First-principles data

## hexagonal Ti2Mn3Co [#194]
r2SCAN meta-GGA results
E_form: -0.18 eV/atom

## monoclinic Cu2MnSnO4 [#10]
r²SCAN+U results
E_form: -1.44 eV/atom

## rhombohedral Ca3ScMoO6 [#167]
r2SCAN meta-GGA results
E_form: -2.98 eV/atom

## tetragonal HfAl3Si [#129]
r2SCAN meta-GGA results
E_form: -0.22 eV/atom

## TiMo2N4 [Pnnm]
r2SCAN meta-GGA results
E_form: -1.03 eV/atom

## monoclinic NiBBi [#12]
r²SCAN+rVV10 results
E_form: 0.04 eV/atom

## trigonal CaCo3Cu5 [#156]
r2SCAN meta-GGA results
E_form: -0.04 eV/atom

## Cr2HfGeSe6 [Fdd2]
r2SCAN meta-GGA results
E_form: -0.87 eV/atom